Density: theory against experiment

Na2ZnSiO4 (Pc): calculated: HSE06 3.35 g/cm³; r2SCAN 3.39 g/cm³; r2SCAN+rVV10 3.43 g/cm³; r2SCANh 3.4 g/cm³; PBE 3.25 g/cm³ | lab: 3.4 g/cm³ (single crystal)
NiB (Cmcm): calculated: r2SCAN 7.306 g/cm³; revTPSS 7.38 g/cm³; r2SCAN+rVV10 7.35 g/cm³; PBEsol 7.36 g/cm³; PBE 7.132 g/cm³ | lab: 7.13 g/cm³ (CrB type); 7.17 g/cm³ (orthorhombic, theoretical density); 7.195 g/cm³ (X-ray)
Co2C (Pbcn): calculated: r2SCAN 8.119 g/cm³ | lab: 7.76 g/cm³
orthorhombic GeS2 (Fdd2): calculated: PBE+D3(BJ) 3.018 g/cm³; HSE06+D3 3.09 g/cm³; r2SCAN+rVV10 2.99 g/cm³ | lab: 2.94 g/cm³ (orthorhombic, 287 K); 3.01 g/cm³ (orthorhombic, 298 K); 2.942 g/cm³ (orthorhombic, 287 K)
Pd21Ge8 (I41/a): calculated: r2SCAN+rVV10 10.9 g/cm³; r2SCAN 10.76 g/cm³ | lab: 10.92 g/cm³ (Pt8Al21 type)
CaBe(PO4)F (P21/c): calculated: r2SCAN 3.06 g/cm³ | lab: 2.94 g/cm³ (herderite, X-ray)
NiAs-type CrS: calculated: r2SCAN+rVV10 4.43 g/cm³ | lab: 4.85 g/cm³ (hexagonal)
NiAs-type VP (P63/mmc): calculated: r2SCAN 4.86 g/cm³; r2SCAN+rVV10 4.91 g/cm³; PBEsol 5.279 g/cm³; PBE 5.094 g/cm³; LDA 5.374 g/cm³; optB86b-vdW 5.15 g/cm³ | lab: 5 g/cm³ (hexagonal, theoretical density); 4.7 g/cm³ (NiAs type, 298 K); 4.993 g/cm³ (X-ray)
SmBr3 (Cmcm): calculated: r2SCAN+rVV10 5.56 g/cm³ | lab: 5.4 g/cm³ (rhombic)
Na2S2O6·2H2O (Pnma): calculated: r2SCAN 2.22 g/cm³ | lab: 2.19 g/cm³; 2.189 g/cm³
double perovskite Sr2NiTeO6 (C2/m): calculated: HSE06 6.14 g/cm³; PBEsol 6.216 g/cm³; r2SCAN 6.15 g/cm³; r2SCAN+U 6.12 g/cm³ | lab: 6.15 g/cm³ (monoclinic distorted perovskite, X-ray density, X-ray diffraction)
TiCl2 (P-3m1): calculated: r2SCAN+U 2.69 g/cm³; optB86b-vdW 3.43 g/cm³; PBE+D3(BJ) 3.458 g/cm³; rVV10 3.302 g/cm³; rev-vdW-DF2 3.42 g/cm³ | lab: 3.13 g/cm³ (298 K); 3.15 g/cm³ (CdI2 type, high-temperature modification, powder, X-ray density); 3.06 g/cm³ (CdI2 type, X-ray diffraction)
cubic K3Sb: calculated: LDA 2.89 g/cm³; r2SCANh 2.64 g/cm³; r2SCAN 2.63 g/cm³; r2SCAN+rVV10 2.7 g/cm³; PBE 2.54 g/cm³; PBEsol 2.681 g/cm³ | lab: 2.59 g/cm³ (cubic, BiF3 type, X-ray density)
zinc-blende ZnS (F-43m): calculated: r2SCANh 4.13 g/cm³; PBE+D3(BJ) 4.162 g/cm³; PBE 4.009 g/cm³; PBEsol 4.211 g/cm³; HSE06 4.05 g/cm³; r2SCAN+rVV10 4.18 g/cm³; r2SCAN 4.13 g/cm³; HSE06+D3 4.2 g/cm³ | lab: 4.08 g/cm³ (zincblende, theoretical (fully dense)); 4.1 g/cm³ (zinc blende, average for mineral); 4.09 g/cm³ (sphalerite)
CuAs2 (P21/c): calculated: HSE06 6.01 g/cm³; r2SCAN 6.08 g/cm³ | lab: 5.97 g/cm³ (paxite, calculated from X-ray cell)
tilasite (CaMg(AsO4)F): calculated: r2SCANh 3.83 g/cm³; r2SCAN+rVV10 3.85 g/cm³; r2SCAN 3.8 g/cm³; HSE06 3.75 g/cm³ | lab: 3.77 g/cm³ (tilasite, measured specific gravity); 3.7 g/cm³ (tilasite)